When Zn on Ti's site in amorphous Ti42Si8N50 (mean over sites) is calculated with RPBE on r2SCAN geometries (remark: not checked against measurements; a learned potential made the glass; sites were chosen for an easy hop of the host's atom), the attractive interaction energy with a neighbouring Ti vacancy (negative if repulsive) is 0.23 eV and the migration energy for exchange with a neighbouring Ti vacancy is 0.25 eV.